When InPb (P4/mmm) is calculated with GGA-PBEsol, the volume is 27.9 Å^3/atom.